Calculated properties

| Compound | System | Method | Remark | Result |
|---|---|---|---|---|
| clean Ru(0001) | reaction Ru(tmm)(CO)3 → Ru(tmm)(CO)3* (between the inhibitors; Ru(tmm)(CO)3 = tricarbonyl(trimethylenemethane)ruthenium) at a full inhibitor layer of (3-aminopropyl)triethoxysilane (bound by APTES → SiC9H22NO3* + ½ H2; 1.3 per nm²), 1.57 nm² supercell | r2SCAN+rVV10 | not checked against measurements | ΔEr for forming the adsorbed products from the non-interacting reactants -2.68 eV |
| dried amorphous SiO2, with strained, exposed Si and 1.4 free OH per nm² | reaction O-H* + Hf(MeCp)2Me(OMe) → O-Hf(MeCp)2Me* + MeOH (Hf(MeCp)2Me(OMe) = methoxo(methyl)bis(methylcyclopentadienyl)hafnium), 1.45 nm² cell | optB88-vdW//r2SCAN+rVV10 | not checked against measurements; one patch of a glass that a learned potential made; the gaseous product is hardly bound there; the slab has a lower form | ΔEr for forming the adsorbed products from the non-interacting reactants -1.19 eV |
| clean (100)-oriented TiN surface | RuO4 adsorbed on a full inhibitor layer of diethyl sulfide (bound by Et2S → C2H5S* + C2H5*; 2.2 per nm²), A = 1.78 nm², P = 10 Pa | transition-state theory on optB88-vdW//r2SCAN+rVV10 | not checked against measurements; its electronic state is in doubt; with estimated vibrations | log10 of the equilibrium fractional coverage of the molecular (non-dissociated) precursor state at 250 °C, ignoring its reactions 0.0 |
| amorphous Ta2O5 (4.7 OH/nm²) after O-H* + RuCpEt(CO)2 → O-Ru(C5H5)(CO)2* + C2H6 | reaction Ru(C5H5)(CO)2* + H2 → RuH(C5H5)(CO)2* + H* (with that H on an atom that held the fragment, and then RuC7H6O2 leaves to the gas), A = 1.27 nm², P = 10 Pa | transition-state theory on r2SCAN+rVV10 | not checked against measurements; one patch of a glass that a learned potential made; the slab has a lower form | log10 k in s⁻¹ for the product desorption step at 250 °C 9.8; log10 of the probability of reaction per gas-surface collision at 250 °C -13.9 |
| a-Al2O3 with an OH site density of 7.2 sites/nm² | reaction C10H23Si* + H2 → C10H24Si + H* at a full inhibitor layer of (dimethylamino)dimethyl(octyl)silane (bound by SiMe2(nOct)(NMe2) + H* → SiC10H23* + C2H7N; 2.7 per nm²), 1.11 nm² supercell | r2SCAN+rVV10 | this method missed its lab check on layers' densities and losses; a lower path may exist; crowded by its periodic images; one patch of a glass that a learned potential made; the slab has a lower form | saddle-point energy relative to the isolated reactants 2.25 eV |
| clean W(110) | reaction Si2Cl6 → Si(SiCl3)Cl2* + Cl* at a full inhibitor layer of butanethiol (bound by BuSH → C4H9S* + ½ H2; 6.1 per nm²), less one molecule per cell,, 1.48 nm² supercell | r2SCAN+rVV10 | not checked against measurements; from a constrained structure, not a true saddle; the reference layer relaxed to a lower form; the top may be a constrained point on the way into the layer | saddle-point energy relative to the isolated reactants 0.42 eV; energy barrier with respect to the adsorbed state 0.98 eV; change in transition-state energy on inhibition, inhibited minus uninhibited, most favourable site on each surface 1.17 eV |
| β-Si3N4(0001) surface terminated with 6.0 Si-H and 6.0 NH groups per nm² | reaction Si-H* + Ru(dmbd)(CO)3 → Si-Ru(CO)3(dmbd·H)* (Ru(dmbd)(CO)3 = tricarbonyl(2,3-dimethylbutadiene)ruthenium), 1.50 nm² supercell | rev-vdW-DF2//r2SCAN+rVV10 | not checked against measurements | ΔEr for forming the adsorbed products from the non-interacting reactants 0.74 eV |
| Cu(100) + ½ ML Cl (4-fold hollow, c(2×2)) | reaction MoO2Cl2 → MoO2Cl2 (which only trades Cl with the surface, and is left with no bond to it), A = 1.01 nm², P = 10 Pa | transition-state theory on optB88-vdW//r2SCAN+rVV10 | r2SCAN+rVV10 missed its lab check on sticking probabilities; a higher saddle may lie on the way; a product has no bond to the surface, and might desorb; the product can fall back, so it assumes a further step that takes 1 s; the saddle may be that of another motion | log10(net TOF / s⁻¹) at 150 °C, without competing reactions -7.6; log10(net TOF / s⁻¹) at 250 °C, without competing reactions -8.6; log10(net TOF / s⁻¹) at 350 °C, without competing reactions -9.2; log10(net TOF / s⁻¹) at 450 °C, without competing reactions -9.6 |
| ZnO(0001) (wurtzite, hydroxylated, bridging OH 5.6/nm²) | reaction C6H6N* + H* → aniline at a full inhibitor layer of aniline (bound by aniline + OH* → C6H6N* + H2O; 4.9 per nm²), 1.44 nm² supercell | transition-state theory on rev-vdW-DF2//r2SCAN+rVV10 | r2SCAN+rVV10 missed its lab check on layers' densities and losses; the initial surface has a lower form; the loss may only thin the layer; the polar slab has an unscreened field | log10(net TOF / s⁻¹) at 150 °C, without competing reactions -5.4; log10(net TOF / s⁻¹) at 250 °C, without competing reactions -1.9; log10(net TOF / s⁻¹) at 350 °C, without competing reactions 0.5; log10(net TOF / s⁻¹) at 450 °C, without competing reactions 2.2 |
| clean Mo(110) | reaction Mo(CO)6 → Mo(CO)5* + CO* at a full inhibitor layer of hexafluoroacetylacetone (enol) (bound by Hhfac → C5HO2F6* + ½ H2; 2.6 per nm²), A = 1.54 nm², P = 10 Pa | transition-state theory on r2SCAN+rVV10 | not checked against measurements; from a constrained structure, not a true saddle; the inhibitors move aside, over an unknown barrier; the top may be a constrained point on the way into the layer; the top may be too high; with estimated vibrations | log10 of the pre-exponential factor for the reaction from the adsorbed state in s⁻¹ at 250 °C 9.4 |
| amorphous HfO2 with 6.7 OH per nm² | reaction O-H* + HfCl4 → O-HfCl3* + HCl at a full inhibitor layer of dichlorodimethylsilane (bound by SiMe2Cl2 + H* → SiC2H6Cl* + HCl; 3.3 per nm²), 1.19 nm² cell, gas at 10 Pa | transition-state theory on HSE06-D3(BJ)//r2SCAN+rVV10 | not checked against measurements; one patch of a glass that a learned potential made; with estimated vibrations | log10(net TOF / s⁻¹) at 150 °C, without competing reactions -15.6; log10(net TOF / s⁻¹) at 250 °C, without competing reactions -12.8; log10(net TOF / s⁻¹) at 350 °C, without competing reactions -11.0 |
| bare cubic TaN(100), distorted | reaction C4H10O3P* + H2O → BuPO3H2 + OH* at a full inhibitor layer of butylphosphonic acid (bound by BuPO3H2 → PC4H10O3* + ½ H2; 5.2 per nm²), 1.54 nm² supercell | rev-vdW-DF2//r2SCAN+rVV10 | r2SCAN+rVV10 missed its lab check on layers' densities and losses; a structure isn't fully relaxed; its electronic state is in doubt; other bonds change too; the ideal slab's distortion is peculiar to this cell; the reference surface relaxed to a lower form | ΔEr for non-interacting reactants going to non-interacting products 2.45 eV; by-product desorption energy 2.32 eV |